Simulation summary

Within r2SCAN meta-GGA, rhombohedral CsZn₂(BO₃)F₂ (R32, rhombohedral) is found to have a Vzz(Cs) of 12.9 ×10²¹ V/m², a ηQ(Cs) of 0.00, a magnitude of e²qQ/h at the Cs site of 1.07 MHz, a position of the highest-frequency peak in the cesium NQR spectrum of 0.229 MHz, a Vzz(Zn) of -2.33 ×10²¹ V/m² and a ηQ(Zn) of 0.00.

Within r2SCAN meta-GGA, tetragonal Pt₆CuIn (P4/mmm, tetragonal) is found to have a Vzz(Cu) of -0.08 ×10²¹ V/m², a ηQ(Cu) of 0.00, a magnitude of e²qQ/h at the Cu site of 0.449 MHz, a position of the highest-frequency peak in the copper NQR spectrum of 0.225 MHz, a Vzz(In) of 0.37 ×10²¹ V/m² and a ηQ(In) of 0.00.

Within r2SCAN+U, monoclinic Ag₄Cu₂F₉ (C2/c, monoclinic) is found to have a Vzz(Cu) of -21.5 ×10²¹ V/m², a ηQ(Cu) of 0.72, a magnitude of e²qQ/h at the Cu site of 115 MHz and a position of the highest-frequency peak in the copper NQR spectrum of 62.0 MHz.

Within r2SCAN+U+rVV10, rhombohedral Rb₂AgMoBr₆ (R3̄m, rhombohedral) is found to have a Vzz(Ag) of -0.042 ×10²¹ V/m² and a ηQ(Ag) of 0.94.

Within r2SCAN+rVV10, BaSrMnS3 (Pnma) is found to have a Vzz(Ba) of -5.37 ×10²¹ V/m², a ηQ(Ba) of 0.41, a magnitude of e²qQ/h at the Ba site of 30.7 MHz, a position of the highest-frequency peak in the barium NQR spectrum of 15.8 MHz, a Vzz(Sr) of -3.02 ×10²¹ V/m² and a ηQ(Sr) of 0.86.

Within r2SCAN+rVV10, tetragonal SrMgSnCl₆ (P4₂nm, tetragonal) is found to have a Vzz(Sr) of 2.03 ×10²¹ V/m², a ηQ(Sr) of 0.60, a magnitude of e²qQ/h at the Sr site of 15.0 MHz, a position of the highest-frequency peak in the strontium NQR spectrum of 2.42 MHz, a Vzz(Mg) of -0.29 ×10²¹ V/m² and a ηQ(Mg) of 0.63.

hexagonal Mg₃PdAl₃Si₂ (P6̄2m, hexagonal) was studied in r2SCAN meta-GGA, where its Vzz(Mg) equals -0.58 ×10²¹ V/m², its ηQ(Mg) equals 0.18, its magnitude of e²qQ/h at the Mg site equals 2.79 MHz, its position of the highest-frequency peak in the magnesium NQR spectrum equals 0.830 MHz, its Vzz(Pd) equals 5.54 ×10²¹ V/m² and its ηQ(Pd) equals 0.00.

Within r2SCAN meta-GGA, orthorhombic Sr₃WN₃ (Cmcm, orthorhombic) is found to have a Vzz(W) of 62.6 ×10²¹ V/m² and a ηQ(W) of 0.46.

Within r2SCAN meta-GGA, CrRh4Zn3 (P4/mmm) is found to have a Vzz(Cr) of 0.14 ×10²¹ V/m², a ηQ(Cr) of 0.00, a magnitude of e²qQ/h at the Cr site of 0.493 MHz, a position of the highest-frequency peak in the chromium NQR spectrum of 0.246 MHz, a Vzz(Rh) of 2.84 ×10²¹ V/m² and a ηQ(Rh) of 0.72.

tetragonal Sr₂Ga₅Al₃ (P4̄m2, tetragonal) was studied in r2SCAN meta-GGA, where its Vzz(Sr) equals 1.78 ×10²¹ V/m², its ηQ(Sr) equals 0.31, its magnitude of e²qQ/h at the Sr site equals 13.1 MHz and its position of the highest-frequency peak in the strontium NQR spectrum equals 2.16 MHz.

BaBi3 (Cmcm) was studied in r2SCAN+rVV10, where its Vzz(Ba) equals -2.14 ×10²¹ V/m², its ηQ(Ba) equals 0.24, its magnitude of e²qQ/h at the Ba site equals 12.2 MHz and its position of the highest-frequency peak in the barium NQR spectrum equals 6.17 MHz.

Within r2SCAN meta-GGA, tetragonal La₂Pt₃AuAl₄ (P4̄m2, tetragonal) is found to have a Vzz(La) of 7.13 ×10²¹ V/m², a ηQ(La) of 0.10, a magnitude of e²qQ/h at the La site of 35.5 MHz and a position of the highest-frequency peak in the lanthanum NQR spectrum of 7.61 MHz.

Within r2SCAN meta-GGA, cubic BaZn₁₃ (Fm3̄c, cubic) is found to have a Vzz(Ba) of 0.00 ×10²¹ V/m².

tetragonal Cu₂WSe₄ (P4̄2m, tetragonal) was studied in r2SCAN+rVV10, where its Vzz(Se) equals -7.54 ×10²¹ V/m² and its ηQ(Se) equals 0.89.

orthorhombic YScAl (Cmcm, orthorhombic) was studied in r2SCAN meta-GGA, where its Vzz(Y) equals 2.03 ×10²¹ V/m², its ηQ(Y) equals 0.61, its Vzz(Sc) equals 2.03 ×10²¹ V/m², its ηQ(Sc) equals 0.73, its magnitude of e²qQ/h at the Sc site equals 10.8 MHz and its position of the highest-frequency peak in the scandium NQR spectrum equals 2.18 MHz.

Cu3GeSeS3 (Cm) was studied in r2SCAN meta-GGA, where its Vzz(Ge) equals -0.28 ×10²¹ V/m², its ηQ(Ge) equals 0.10, its magnitude of e²qQ/h at the Ge site equals 1.33 MHz, its position of the highest-frequency peak in the germanium NQR spectrum equals 0.221 MHz, its Vzz(Se) equals 28.5 ×10²¹ V/m² and its ηQ(Se) equals 0.10.